Computed values

At the r2SCAN meta-GGA level, orthorhombic Zr2ScYN4 (Imma, orthorhombic) shows a wavelength (dip in reflectance) of 500 nm and a reflectance (dip in reflectance) of 1 %.
According to r2SCAN meta-GGA, cubic InCuRhTi (F-43m, cubic) has a wavelength (dip in reflectance) of 460 nm and a reflectance (dip in reflectance) of 45 %.